First-principles data

PBEsol gives $\mathrm{Bi_{Sn}}$ in Rh$_4$Zn$_2$SnSi in P4/mmm, #123 (1/4 substitution) a density of electronic states g(E) within roughly 0.4 eV on either side of the Fermi level of 0.340 states/eV per atom.
MS-B86bl predicts that $\mathrm{H_{i}}$[0] in TiWMn$_4$ in F-43m, #216 (24-atom host supercell) has a density of electronic states g(E) within roughly 0.4 eV on either side of the Fermi level of 1.240 states/eV per atom.
r2SCAN gives $\mathrm{V_{Ge}}$[0] (next to 4 Ge) in Ge$_7$C in P-43m, #215 (32-atom host supercell) a density of electronic states g(E) within roughly 0.4 eV on either side of the Fermi level of 0.233 states/eV per atom.
r2SCAN predicts that $\mathrm{Ti_{Nb}}$ in A15 niobium stannide (1/24 substitution) (remark: doubtful: the cells may differ in a second way, such as a distortion that only some of them made, so their differences needn't come from the stated change) has a density of electronic states g(E) within roughly 0.4 eV on either side of the Fermi level of 1.103 states/eV per atom.
PBEsol gives Y$_4$AuCu$_2$Zn in R-3m, #166 a density of electronic states g(E) within roughly 0.4 eV on either side of the Fermi level of 0.743 states/eV per atom.
rVV10 gives $\mathrm{I_{Se}}$ in 2H-niobium diselenide (1/16 substitution) (remark: doubtful: the cells may differ in a second way, such as a distortion that only some of them made, so their differences needn't come from the stated change) a density of electronic states g(E) within roughly 0.4 eV on either side of the Fermi level of 0.644 states/eV per atom.
WC predicts that Au substituting for Pt (site 1 of 2) in Pt4Cu3 in R3 (1 in 16) has a density of electronic states g(E) within roughly 0.4 eV on either side of the Fermi level of 0.790 states/eV per atom.
rVV10 gives HfMn$_2$Al$_4$ in I4/mmm, #139 a density of electronic states g(E) within roughly 0.4 eV on either side of the Fermi level of 0.698 states/eV per atom, a spin polarization P close to the Fermi level of 10.05 %, a largest on-site spin moment of 2.169 μ_B, a MCA energy (positive for easy-axis anisotropy) of 0.036 meV per atom, a magneto-crystalline anisotropy energy (MAE) per volume (positive values favour an easy axis) of 0.380 MJ/m³ and a m$_L$ (most magnetic element) of 0.062 μ_B.
SOGGA gives RuBiPb in Fdd2, #43 a density of electronic states g(E) within roughly 0.4 eV on either side of the Fermi level of 0.706 states/eV per atom.
MS1 gives $\mathrm{Ru_{i}}$[0] in Y$_6$RuSb$_2$ in P-62m, #189 (27-atom host supercell) a density of electronic states g(E) within roughly 0.4 eV on either side of the Fermi level of 0.813 states/eV per atom.
TM gives a neutral Ga-on-Ag antisite in Sc4Au2AgGa in R-3m (32-atom cell) a density of electronic states g(E) within roughly 0.4 eV on either side of the Fermi level of 0.843 states/eV per atom.
HSE06 predicts that $\mathrm{Vac_{N}}$[0] (next to 3 Ti, 1 V and 2 Zr) in ZrTi$_2$VN$_4$ in F222, #22 (32-atom host supercell) has a density of electronic states g(E) within roughly 0.4 eV on either side of the Fermi level of 0.166 states/eV per atom, a spin polarization P close to the Fermi level of 8.64 %, a total spin magnetic moment of the cell of 2.251 μ_B and a largest on-site spin moment of 2.050 μ_B.